First-principles data

bare TiN(100), reaction butanal → C4H8O* (in which its C bonds to the surface's N), 1.16 nm² cell by rev-vdW-DF2//r2SCAN+rVV10 (remark: not checked against measurements) -> reaction energy from the separated reactants to the adsorbed products -0.95 eV
the reaction CH3C(CH2)CHC(CH3)CH2O* → dmpd* + O* on Ru(10-11), dmpd: 2,4-dimethylpentadienyl by optB88-vdW//rev-vdW-DF2 (remark: not checked against measurements) -> ΔrE for separately adsorbed species -1.13 eV
bare Mo(110), reaction [C8H17S]* + Mo(CO)6 → [C8H17S]Mo(CO)5* + CO at a full inhibitor layer of 1-octanethiol (bound by OctSH → C8H17S* + ½ H2; 5.9 per nm²), 1.54 nm² cell by r2SCAN+rVV10 (remark: not checked against measurements; other bonds change too) -> energy of the separated products relative to the separated reactants 2.46 eV
elementary step CH2OH* + * → CH2* + OH* on tetragonal WSi2(112) with Si termination by RPBE//rev-vdW-DF2 (remark: not checked against measurements; the surface itself rearranges) -> ΔrE for separately adsorbed species -1.31 eV
bare C54-TiSi2(001), reaction Ru(tmm)(CO)3 → Ru(tmm)(CO)2* + CO* (Ru(tmm)(CO)3 = tricarbonyl(trimethylenemethane)ruthenium) at a full inhibitor layer of pyridine (bound by pyridine → C5H4N* + H*; 3.8 per nm²), 1.57 nm² cell by optB88-vdW//r2SCAN+rVV10 (remark: not checked against measurements; the slab has a lower form) -> reaction energy from the separated reactants to the adsorbed products -0.48 eV
MoO2NBr* dissociation to MoO2N* and Br* on the Mo/N termination of β-Mo2N(001) by r2SCAN+rVV10//rev-vdW-DF2 (remark: this method puts whole depositions too far uphill) -> ΔrE for separately adsorbed species -0.29 eV
the reaction AlH3Cl* + ScCl2* → AlH2Cl* + ScHCl2* on Al/Sc-terminated Al3Sc(111) by rev-vdW-DF2 (remark: this method puts whole depositions too far uphill) -> ΔrE for separately adsorbed species -0.35 eV
the reaction CH3C(N)NC(CH2)CHO* → CH3C(N)NC(CH2)CO* + H* on Cu(111) by rev-vdW-DF2 (remark: not checked against measurements) -> ΔrE for separately adsorbed species 0.51 eV